With LAK, we obtain for AuCu2Bi3 (space group P-3m1) (using the AuCu2Sn3 cell parameters) a density of states within about 0.4 eV of the Fermi level of 0.392 states/eV per atom.
With PET-MAD-S 1.6 (machine-learned potential), we obtain for platinum silicide (space group Pm-3m) (pressurized to 12 GPa) an enthalpy relative to the Pnma structure of 479.4 meV/atom.